DFT results

With DFT-HSE06, we obtain for the neutral Cl vacancy (V(Cl)) in ClCsF2 (Pnnm) (32 atoms/cell) a calculated maximum gap around the Fermi energy of 5.008 eV, a calculated energy of the lowest unoccupied state relative to the highest occupied state of 0.049 eV, a total spin moment ms of the cell of 1 Bohr magnetons and a largest local magnetic moment (spin contribution) of 0.401 Bohr magnetons. With DFT-HSE06, we obtain for Cd incorporated on the Tl sublattice (Cd(Tl)) in TlSn2Br5 (thallium tin bromide) (Fmmm) (1 out of 4) a calculated maximum gap around the Fermi energy of 1.385 eV, a calculated energy of the lowest unoccupied state relative to the highest occupied state of 1.039 eV, a total spin moment ms of the cell of 1 Bohr magnetons and a largest local magnetic moment (spin contribution) of 0.441 Bohr magnetons.